DFT results

monoclinic SrH₂PbO₂Br₂ (space group Cm, no. 8) by DFT (r2SCAN) -> electron effective mass m* 0.58 m_0
monoclinic ordered CsSnBr₁.₂₅Cl₁.₇₅ (space group Pm, no. 6) by DFT (PBEsol) -> electron effective mass m* 0.82 m_0
cubic LiNbOsGe (space group F4̄3m, no. 216) by SCAN -> electron effective mass m* 0.33 m_0
Sn6S3Te2Se (space group Cm) by hybrid DFT (HSE06) -> electron effective mass m* 0.13 m_0
hexagonal Ba₂CaCl₆ (space group P6̄2m, no. 189) by DFT (r2SCAN) -> electron effective mass m* 0.59 m_0
tetragonal MgLi₄P₂ (space group P4₂/mnm, no. 136) by DFT (r2SCAN) -> electron effective mass m* 0.36 m_0
ZnCdSn2P2As2 (space group C2) by HISS -> electron effective mass m* 0.08 m_0
tetragonal Cs₅CuO₂Te (space group P4/mmm, no. 123) by DFT (LDA) -> electron effective mass m* 0.46 m_0
tetragonal BeGeSb₂ (space group I4̄2d, no. 122) by hybrid DFT (HSE06) -> electron effective mass m* 0.26 m_0
orthorhombic I₃F (space group Cmc2₁, no. 36) by SCAN+rVV10 -> electron effective mass m* 0.38 m_0
rhombohedral RbLi₂Sb (space group R3̄m, no. 166) by mBEEF -> electron effective mass m* 0.28 m_0
trigonal Cs₂KBr₃ (space group P3̄m1, no. 164) by DFT (r2SCAN) -> electron effective mass m* 0.39 m_0
monoclinic MgIn₂Se₂Te₂ (space group C2, no. 5) by mBJ -> electron effective mass m* 0.25 m_0
BaSrAuP (space group F-43m) by TM -> electron effective mass m* 0.15 m_0
trigonal MgZn₂S₂Te (space group P3m1, no. 156) by DFT (LDA) -> electron effective mass m* 0.14 m_0
rhombohedral ordered MgHf₀.₅Ti₀.₅O₃ (space group R3, no. 146) by MS0 (remark: doubtful) -> electron effective mass m* 4.03 m_0
beta-strontium carbodiimide, under an applied pressure of 4 GPa by DFT (LDA) -> electron effective mass m* 0.57 m_0
monoclinic Ba₄Pd₃PtTe₄ (space group C2, no. 5) by DFT (r2SCAN) -> electron effective mass m* 0.11 m_0
InGaS2 (space group R3m) by r2SCAN+D4 -> electron effective mass m* 0.20 m_0
trigonal K₃Ta₂AsO₉ (space group P3̄m1, no. 164) by DFT (r2SCAN) -> electron effective mass m* 0.71 m_0
orthorhombic barium tin tetrafluoride (space group Amm2, no. 38) by DFT (r2SCAN) -> electron effective mass m* 0.58 m_0
tetragonal BeCu₂Cl₄ (space group I4̄2m, no. 121) by r2SCAN+D4 -> electron effective mass m* 0.38 m_0
tetragonal ordered Cs₀.₅Na₀.₅LiSe (space group P4mm, no. 99) by DFT (PBEsol) -> electron effective mass m* 0.27 m_0
cubic LiNbOsSi (space group F4̄3m, no. 216) by HSE03 -> electron effective mass m* 0.31 m_0
rhombohedral ordered K₀.₂Na₀.₈F (space group R3̄m, no. 166) by DFT (PBEsol) -> electron effective mass m* 0.55 m_0
rhombohedral AgYTe₂ (space group R3m, no. 160) by DFT (r2SCAN) -> electron effective mass m* 2.13 m_0
tetragonal ordered Cd₀.₅Zn₀.₅SiAs₂ (space group I4̄, no. 82) by TASK (remark: doubtful) -> electron effective mass m* 0.13 m_0
cubic TiOsAl₂ (space group F4̄3m, no. 216) by LAK -> electron effective mass m* 0.36 m_0
orthorhombic Al₂SSe₂ (space group Imm2, no. 44) by DFT (LDA) -> electron effective mass m* 0.36 m_0
half-Heusler TiIrAs by DFT (r2SCAN) -> electron effective mass m* 0.24 m_0
trigonal zirconium tungstate (space group P3̄m1, no. 164) by MS-B86bl -> electron effective mass m* 0.80 m_0
monoclinic K₃Mg₂BiO₆ (space group C2/m, no. 12) by DFT (PBEsol) -> electron effective mass m* 0.47 m_0